First-principles data

At the DFT-r2SCAN level, an O atom (bonded to 2 Ga and 1 Zn; 2.93 Å from the defect) at interstitial H (charge +1; as a hydroxyl; nearest metals Ga at 2.3 Å, Zn at 2.4 Å, Zn at 2.5 Å, Zn at 2.7 Å and Ga at 2.9 Å) in amorphous InGaZnO_x (In/Ga/Zn molar ratio 1/3/2) (remark: not checked against measurements; a learned potential made the glass; includes a lasting rearrangement of the glass; without the cell's charged background, about 0.2 eV higher per unit of positive charge; with the core hole its sign may differ) shows an O 1s binding energy shift in the initial-state approximation, relative to the O mean in the pristine film of 0.36 eV and an O 1s binding energy shift without final-state effects, relative to the same atom in the absence of the defect of 0.19 eV. At the DFT-r2SCAN level, an O atom (bonded to 2 In and 1 Ga; 3.85 Å from the defect) at an O vacancy holding one H (charge +1; as H on metal; the missing O was bonded to 3 In and 1 Ga; nearest metals Ga at 1.9 Å, In at 2.3 Å, In at 2.6 Å, In at 2.7 Å and Ga at 3.6 Å) in amorphous indium gallium oxide with an atomic In:Ga ratio of 1:1 (remark: not checked against measurements; a learned potential made the glass; without the cell's charged background, about 0.2 eV higher per unit of positive charge; with the core hole its sign may differ) shows an O 1s binding energy shift in the initial-state approximation, relative to the O mean in the pristine film of 0.08 eV and an O 1s binding energy shift without final-state effects, relative to the same atom in the absence of the defect of 0.05 eV. According to DFT-r2SCAN, an O atom (bonded to 2 In and 2 Zn; 3.06 Å from the defect) at an O vacancy holding two H (charge +2; as one H on metal and a hydroxyl; the missing O was bonded to 3 In and 1 Zn; nearest metals Zn at 1.8 Å, In at 2.2 Å, In at 2.3 Å, In at 2.8 Å and In at 3.0 Å) in amorphous indium zinc oxide with an atomic In:Zn ratio of 1:1 (remark: not checked against measurements; a learned potential made the glass; without the cell's charged background, about 0.2 eV higher per unit of positive charge; with the core hole its sign may differ) has an O 1s binding energy shift in the initial-state approximation, relative to the O mean in the pristine film of 0.33 eV and an O 1s binding energy shift without final-state effects, relative to the same atom in the absence of the defect of 0.25 eV. According to DFT-r2SCAN, an O atom (bonded to 4 Zn; 3.10 Å from the defect) at interstitial H (charge +1; as a hydroxyl; nearest metals Zn at 2.3 Å, Zn at 2.4 Å, Zn at 2.5 Å, Zn at 2.5 Å and Zn at 2.8 Å) in amorphous In-Zn oxide (In:Zn = 1:5) (remark: not checked against measurements; a learned potential made the glass; without the cell's charged background, about 0.2 eV higher per unit of positive charge; with the core hole its sign may differ) has an O 1s binding energy shift in the initial-state approximation, relative to the O mean in the pristine film of 0.21 eV and an O 1s binding energy shift without final-state effects, relative to the same atom in the absence of the defect of 0.24 eV. At the DFT-r2SCAN level, an O atom (bonded to 1 In, 1 Ga and 1 Zn; 3.50 Å from the defect) at an O vacancy (charge 0; the missing O was bonded to 1 In, 2 Ga and 1 Zn; nearest metals In at 1.6 Å, Ga at 1.6 Å, Ga at 2.7 Å, Zn at 3.1 Å and Ga at 3.2 Å) in amorphous InGaZnO_x (In/Ga/Zn molar ratio 3/2/1) (remark: not checked against measurements; a learned potential made the glass; the structure isn't a minimum in HSE06; with the core hole its sign may differ) shows an O 1s binding energy shift in the initial-state approximation, relative to the O mean in the pristine film of -0.24 eV and an O 1s binding energy shift without final-state effects, relative to the same atom in the absence of the defect of 0.13 eV. According to DFT-r2SCAN, an O atom (bonded to 2 In and 2 Ga; 3.90 Å from the defect) at an O vacancy holding one H (charge -1; as H on metal; the missing O was bonded to 1 In and 2 Ga; nearest metals In at 1.7 Å, Ga at 1.9 Å, Ga at 2.4 Å, In at 3.2 Å and Ga at 3.4 Å) in amorphous indium gallium oxide with an atomic In:Ga ratio of 2:1 (remark: not checked against measurements; a learned potential made the glass; it may ionize in a larger cell; metals trap two of the electrons, and in HSE06 such forms are almost never as stable as charge +1; without the cell's charged background, about 0.2 eV higher per unit of positive charge; with the core hole its sign may differ) has an O 1s binding energy shift in the initial-state approximation, relative to the O mean in the pristine film of 0.61 eV and an O 1s binding energy shift without final-state effects, relative to the same atom in the absence of the defect of -0.26 eV. At the DFT-r2SCAN level, an O atom (bonded to 3 In and 1 Zn; 2.96 Å from the defect) at interstitial H (charge +1; as a hydroxyl; nearest metals Ga at 2.4 Å, Ga at 2.6 Å, In at 2.7 Å, Ga at 2.8 Å and Ga at 3.0 Å) in amorphous In-Ga-Zn oxide (In:Ga:Zn = 2:3:1) (remark: not checked against measurements; a learned potential made the glass; without the cell's charged background, about 0.2 eV higher per unit of positive charge; with the core hole its sign may differ) shows an O 1s binding energy shift in the initial-state approximation, relative to the O mean in the pristine film of 0.31 eV and an O 1s binding energy shift without final-state effects, relative to the same atom in the absence of the defect of -0.18 eV. At the DFT-r2SCAN level, an O atom (bonded to 2 Ga and 1 Zn; 3.19 Å from the defect) at an O vacancy (charge +2; the missing O was bonded to 3 Ga; nearest metals Ga at 1.9 Å, Ga at 1.9 Å, Ga at 2.1 Å, Ga at 3.2 Å and Zn at 3.5 Å) in amorphous gallium zinc oxide with an atomic Ga:Zn ratio of 2:1 (remark: not checked against measurements; a learned potential made the glass; includes a lasting rearrangement of the glass; without the cell's charged background, about 0.2 eV higher per unit of positive charge; with the core hole its sign may differ) shows an O 1s binding energy shift in the initial-state approximation, relative to the O mean in the pristine film of -0.15 eV and an O 1s binding energy shift without final-state effects, relative to the same atom in the absence of the defect of -0.25 eV. At the DFT-r2SCAN level, an O atom (bonded to 3 In; to 4 In without the defect; 3.63 Å from the defect) at interstitial H (charge -1; as a hydroxyl; nearest metals Ga at 2.6 Å, Ga at 2.7 Å, In at 2.7 Å, In at 2.8 Å and In at 3.2 Å) in amorphous InGaZnO_x (In/Ga/Zn molar ratio 3/1/1) (remark: not checked against measurements; a learned potential made the glass; metals trap two of the electrons, and in HSE06 such forms are almost never as stable as charge +1; without the cell's charged background, about 0.2 eV higher per unit of positive charge; with the core hole its sign may differ) shows an O 1s binding energy shift in the initial-state approximation, relative to the O mean in the pristine film of -0.25 eV and an O 1s binding energy shift without final-state effects, relative to the same atom in the absence of the defect of -0.67 eV. At the DFT-r2SCAN level, an O atom (bonded to 3 Ga; 2.46 Å from the defect) at an O vacancy holding two H (charge 0; as two H on metals; the missing O was bonded to 3 Ga; nearest metals Ga at 1.6 Å, Ga at 2.0 Å, Ga at 2.1 Å, Ga at 3.0 Å and Ga at 3.6 Å) in amorphous Ga2O3 (remark: not checked against measurements; a learned potential made the glass; with the core hole its sign may differ) shows an O 1s binding energy shift in the initial-state approximation, relative to the O mean in the pristine film of 0.05 eV and an O 1s binding energy shift without final-state effects, relative to the same atom in the absence of the defect of -0.17 eV. According to DFT-r2SCAN, an O atom (bonded to 3 In and 1 Ga; 3.99 Å from the defect) at interstitial H (charge +1; as a hydroxyl; nearest metals Ga at 2.5 Å, In at 2.5 Å, Ga at 2.7 Å, In at 2.7 Å and Ga at 3.0 Å) in amorphous indium gallium oxide with an atomic In:Ga ratio of 3:1 (remark: not checked against measurements; a learned potential made the glass; includes a lasting rearrangement of the glass; without the cell's charged background, about 0.2 eV higher per unit of positive charge; with the core hole its sign may differ) has an O 1s binding energy shift in the initial-state approximation, relative to the O mean in the pristine film of 0.13 eV and an O 1s binding energy shift without final-state effects, relative to the same atom in the absence of the defect of 0.12 eV. According to DFT-r2SCAN, an O atom (bonded to 1 In, 1 Ga and 2 Zn; 3.31 Å from the defect) at an O vacancy holding two H (charge 0; as two H on metals; the missing O was bonded to 3 In and 1 Ga; nearest metals Ga at 1.9 Å, In at 2.3 Å, In at 2.4 Å, In at 2.8 Å and Zn at 3.3 Å) in low-density amorphous InGaZnO4 (5.53 g/cm³) (remark: not checked against measurements; a learned potential made the glass; includes a lasting rearrangement of the glass; with the core hole its sign may differ) has an O 1s binding energy shift in the initial-state approximation, relative to the O mean in the pristine film of -0.04 eV and an O 1s binding energy shift without final-state effects, relative to the same atom in the absence of the defect of 0.09 eV. At the DFT-r2SCAN level, an O atom (bonded to 2 In and 2 Ga; 3.05 Å from the defect) at interstitial H (charge -1; as a hydroxyl; nearest metals Ga at 2.4 Å, Ga at 2.7 Å, In at 2.7 Å, Ga at 2.8 Å and In at 3.2 Å) in amorphous indium gallium oxide with an atomic In:Ga ratio of 1:5 (remark: not checked against measurements; a learned potential made the glass; it may ionize in a larger cell; metals trap two of the electrons, and in HSE06 such forms are almost never as stable as charge +1; without the cell's charged background, about 0.2 eV higher per unit of positive charge; with the core hole its sign may differ) shows an O 1s binding energy shift in the initial-state approximation, relative to the O mean in the pristine film of 0.22 eV and an O 1s binding energy shift without final-state effects, relative to the same atom in the absence of the defect of -0.42 eV. At the DFT-r2SCAN level, an O atom (bonded to 2 Ga and 1 Zn; 2.76 Å from the defect) at an O vacancy with one H 2.4 Å away (charge -1; as H on metal; the missing O was bonded to 3 Ga; the metals nearest to the vacant site are Ga at 1.5 Å, Ga at 1.7 Å, Ga at 2.1 Å, Ga at 3.1 Å and Zn at 3.4 Å) in amorphous gallium zinc oxide with an atomic Ga:Zn ratio of 5:1 (remark: not checked against measurements; a learned potential made the glass; metals trap two of the electrons; without the cell's charged background, about 0.2 eV higher per unit of positive charge; with the core hole its sign may differ) shows an O 1s binding energy shift in the initial-state approximation, relative to the O mean in the pristine film of -0.45 eV and an O 1s binding energy shift without final-state effects, relative to the same atom in the absence of the defect of -0.02 eV. According to DFT-r2SCAN, an O atom (bonded to 3 In and 1 Zn; 2.92 Å from the defect) at an O vacancy with one H 3.9 Å away (charge -1; as H on metal; the missing O was bonded to 1 In, 2 Ga and 1 Zn; the metals nearest to the vacant site are Ga at 1.8 Å, In at 2.0 Å, In at 2.2 Å, Zn at 2.5 Å and In at 3.2 Å) in amorphous In-Ga-Zn oxide (In:Ga:Zn = 1:2:1) (remark: not checked against measurements; a learned potential made the glass; the structure isn't a minimum in HSE06; metals trap two of the electrons, and in HSE06 such forms are almost never as stable as charge +1; without the cell's charged background, about 0.2 eV higher per unit of positive charge; with the core hole its sign may differ) has an O 1s binding energy shift in the initial-state approximation, relative to the O mean in the pristine film of -0.72 eV and an O 1s binding energy shift without final-state effects, relative to the same atom in the absence of the defect of -0.38 eV. According to DFT-r2SCAN, an O atom (bonded to 4 Zn; 2.80 Å from the defect) at interstitial H (charge +1; as a hydroxyl; nearest metals Zn at 2.4 Å, Zn at 2.5 Å, Zn at 2.6 Å, Zn at 2.8 Å and Zn at 2.8 Å) in amorphous Ga-Zn oxide (Ga:Zn = 1:5) (remark: not checked against measurements; a learned potential made the glass; without the cell's charged background, about 0.2 eV higher per unit of positive charge; with the core hole its sign may differ) has an O 1s binding energy shift in the initial-state approximation, relative to the O mean in the pristine film of -0.50 eV and an O 1s binding energy shift without final-state effects, relative to the same atom in the absence of the defect of 0.43 eV. At the DFT-r2SCAN level, an O atom (bonded to 2 In and 2 Zn; to 2 In and 3 Zn without the defect; 2.38 Å from the defect) at interstitial H (charge -1; as a hydroxyl; nearest metals Zn at 2.5 Å, Zn at 2.6 Å, Zn at 2.7 Å, Zn at 2.8 Å and Zn at 2.9 Å) in amorphous indium zinc oxide with an atomic In:Zn ratio of 1:2 (remark: not checked against measurements; a learned potential made the glass; it may ionize in a larger cell; metals trap two of the electrons, and in HSE06 such forms are almost never as stable as charge +1; includes a lasting rearrangement of the glass; without the cell's charged background, about 0.2 eV higher per unit of positive charge; with the core hole its sign may differ) shows an O 1s binding energy shift in the initial-state approximation, relative to the O mean in the pristine film of 0.14 eV and an O 1s binding energy shift without final-state effects, relative to the same atom in the absence of the defect of -0.22 eV. According to DFT-r2SCAN, an O atom (bonded to 2 Ga and 1 Zn; 3.30 Å from the defect) at an O vacancy holding one H (charge -1; as H on metal; the missing O was bonded to 1 Ga and 3 Zn; nearest metals Zn at 1.5 Å, Ga at 1.7 Å, Zn at 2.0 Å, Zn at 2.3 Å and Ga at 3.4 Å) in amorphous InGaZnO_x (In/Ga/Zn molar ratio 1/3/6) (remark: not checked against measurements; a learned potential made the glass; metals trap two of the electrons, and in HSE06 such forms are almost never as stable as charge +1; without the cell's charged background, about 0.2 eV higher per unit of positive charge; with the core hole its sign may differ) has an O 1s binding energy shift in the initial-state approximation, relative to the O mean in the pristine film of 0.18 eV and an O 1s binding energy shift without final-state effects, relative to the same atom in the absence of the defect of -0.23 eV. At the DFT-r2SCAN level, an O atom (bonded to 3 In and 1 Zn; 2.84 Å from the defect) at interstitial H (charge +1; as a hydroxyl; nearest metals In at 2.6 Å, In at 2.7 Å, In at 2.8 Å, In at 2.9 Å and In at 3.0 Å) in amorphous indium zinc oxide with an atomic In:Zn ratio of 2:1 (remark: not checked against measurements; a learned potential made the glass; without the cell's charged background, about 0.2 eV higher per unit of positive charge; with the core hole its sign may differ) shows an O 1s binding energy shift in the initial-state approximation, relative to the O mean in the pristine film of 0.08 eV and an O 1s binding energy shift without final-state effects, relative to the same atom in the absence of the defect of 0.04 eV. At the DFT-r2SCAN level, an O atom (bonded to 1 In, 1 Ga and 2 Zn; 3.31 Å from the defect) at interstitial H (charge -1; as a hydroxyl; nearest metals Ga at 2.3 Å, Zn at 2.4 Å, In at 2.7 Å, Zn at 2.8 Å and In at 2.9 Å) in amorphous InGaZnO_x (In/Ga/Zn molar ratio 5/1/3) (remark: not checked against measurements; a learned potential made the glass; it may ionize in a larger cell; metals trap two of the electrons, and in HSE06 such forms are almost never as stable as charge +1; includes a lasting rearrangement of the glass; without the cell's charged background, about 0.2 eV higher per unit of positive charge; with the core hole its sign may differ) shows an O 1s binding energy shift in the initial-state approximation, relative to the O mean in the pristine film of 0.00 eV and an O 1s binding energy shift without final-state effects, relative to the same atom in the absence of the defect of 0.46 eV. At the DFT-r2SCAN level, an O atom (bonded to 4 In; 3.44 Å from the defect) at interstitial H (charge -1; as a hydroxyl; nearest metals In at 2.5 Å, In at 2.6 Å, In at 2.8 Å, In at 2.9 Å and In at 3.3 Å) in In2O3 (amorphous) (remark: not checked against measurements; a learned potential made the glass; it may ionize in a larger cell; metals trap two of the electrons, and in HSE06 such forms are almost never as stable as charge +1; without the cell's charged background, about 0.2 eV higher per unit of positive charge; with the core hole its sign may differ) shows an O 1s binding energy shift in the initial-state approximation, relative to the O mean in the pristine film of -0.40 eV and an O 1s binding energy shift without final-state effects, relative to the same atom in the absence of the defect of -0.14 eV. According to DFT-r2SCAN, an O atom (neighbours Zn at 1.89 Å (which has 4 O), Zn at 1.91 Å (4 O), Zn at 2.00 Å (3 O), Zn at 2.04 Å (4 O); 3.69 Å from the defect) at an O vacancy holding one H (charge -1; as H on metal; the missing O was bonded to 1 Ga and 3 Zn; nearest metals Ga at 1.8 Å, Zn at 2.1 Å, Zn at 2.2 Å, Zn at 2.8 Å and Zn at 3.2 Å) in amorphous gallium zinc oxide with an atomic Ga:Zn ratio of 1:2 (remark: not checked against measurements; a learned potential made the glass; metals trap two of the electrons, and in HSE06 such forms are almost never as stable as charge +1; without the cell's charged background, about 0.2 eV higher per unit of positive charge; with the core hole its sign may differ) has an O 1s binding energy shift in the initial-state approximation, relative to the O mean in the pristine film of -0.05 eV and an O 1s binding energy shift without final-state effects, relative to the same atom in the absence of the defect of 0.83 eV. According to DFT-r2SCAN, an O atom (neighbours Ga at 1.91 Å (which has 5 O), Ga at 1.97 Å (6 O), Ga at 2.02 Å (5 O), Zn at 2.17 Å (5 O)) in amorphous InGaZnO_x (In/Ga/Zn molar ratio 1/4/1) (quenched structure 7, no defects) (remark: not checked against measurements; a learned potential made the glass) has an O 1s binding energy shift in the initial-state approximation, relative to the O mean in the pristine film of -0.63 eV. According to DFT-r2SCAN, an O atom (bonded to 2 In and 1 Zn; to 3 In and 1 Zn without the defect; 2.75 Å from the defect) at an O vacancy (charge +2; the missing O was bonded to 3 In; nearest metals In at 2.3 Å, In at 2.4 Å, In at 2.4 Å, In at 3.2 Å and In at 3.5 Å) in amorphous indium zinc oxide with an atomic In:Zn ratio of 5:1 (remark: not checked against measurements; a learned potential made the glass; without the cell's charged background, about 0.2 eV higher per unit of positive charge; with the core hole its sign may differ) has an O 1s binding energy shift in the initial-state approximation, relative to the O mean in the pristine film of 0.05 eV and an O 1s binding energy shift without final-state effects, relative to the same atom in the absence of the defect of 0.23 eV.